We ran DFT-LDA on ZnSnSiO$_{5}$ (C2/c) (remark: doubtful: it includes the strain energy of another functional's geometry) and found that its formation energy is -2.32 eV per atom.